First-principles data

DFT (PBEsol) predicts that Ni<sub>Ga</sub> in zinc-blende gallium(III) arsenide [F-43m, No. 216] (neutral charge state, spin magnetic moment 3 μ<sub>B</sub>) (remark: from a small supercell, whose images affect the defect strongly) has a distance from Ni to As (the 4 nearest As) of 2.32 Å.